DFT results

Zr₃AlO [#63]
functional: r²SCAN+rVV10
net spin moment: 0.00 μB per atom

half-Heusler LuNiSb [#216]
functional: DFT (r2SCAN)
ρ: 9.75 g/cc
E_compound − E_competing phases: -138 meV/atom
atomisation energy per atom: 4.77 eV per atom